clean a-Al2O3 slab, surface Al atom (bonded to 3 O, and to Cl of the adsorbate; 0.1 Å below the adsorbate-free surface's top heavy atom) beside reacted SiH2Cl2 (split into ClH2Si (on O) and Cl (on Al)), coverage 0.90 per nm² by HSE06 ΔSCF on r2SCAN+rVV10 geometries (remark: its lab check passed, but had no case like this; one small patch, and a learned potential made the glass; its calibration, in a metal, may not carry over; other products may be lower) → Al 2p3/2 core-level binding energy (CLBE, from the surface's pre-adsorption vacuum level, aligned to one measured peak) 79.88 eV